First-principles data

orthorhombic Pd$_{3}$Zn$_{2}$Al (Cmmm); PET-OMat-S (machine-learned potential); ΔE$_{f}$ -0.7 eV/atom